{"formula": "monoclinic Ba2CaIn2Sb4", "sg": "C2/m", "xc": "DFT-r2SCAN", "volume [Å3/atom]": 34.5}
{"formula": "La2AgPb", "sg": "Fm-3m", "xc": "DFT-PBEsol", "volume [Å3/atom]": 28.8}
{"formula": "monoclinic Cu2C2N2SeS", "sg": "Pm", "case": "(3+3) SL", "xc": "DFT-r2SCAN", "volume [Å3/atom]": 18.2}
{"formula": "tetragonal Hf2Sn", "sg": "I4/mcm", "xc": "DFT-r2SCAN", "volume [Å3/atom]": 22.0}